Calculations on a (1 0 0)-oriented tetragonal BaAg3In surface (I4mm) (7.5 Å slab) with r²SCAN+SOC yield a work function φ of 3.53 eV.

With sX-LDA, we obtain for a (11-20)-oriented trigonal SrGa2Si2 surface (P-3m1) (6.3 Å slab) (remark: doubtful: this k-mesh is coarse for a metal) a work function φ of 3.85 eV.

Calculations on a (1 0 0)-oriented orthorhombic Ti2Ta2Zn surface (Fmmm) (3.5 Å slab) with r²SCAN yield a work function φ of 4.13 eV.

With GGA-PBEsol, we obtain for a (1 0 0)-oriented tetragonal CaNiAgGe surface (P4/nmm) (9.8 Å slab) a work function φ of 3.42 eV.

Calculations on a (0 0 1)-oriented monoclinic Ag6Al surface (C2/m) (12.6 Å slab) with vdW-DF2 yield a work function φ of 4.20 eV.

Calculations on a (0 1 0)-oriented orthorhombic La5RuSn2 surface (Pbam) (18.7 Å slab) with r²SCAN yield a work function φ of 2.84 eV.

With GGA-PBEsol, we obtain for a (1 0 0)-oriented tetragonal BaScSi surface (P4/nmm) (4.8 Å slab) a work function φ of 2.48 eV.

With r²SCAN, we obtain for a (1 0 0)-oriented tetragonal Cu2GaAsSe4 surface (I-42m) (8.5 Å slab) a work function φ of 4.78 eV.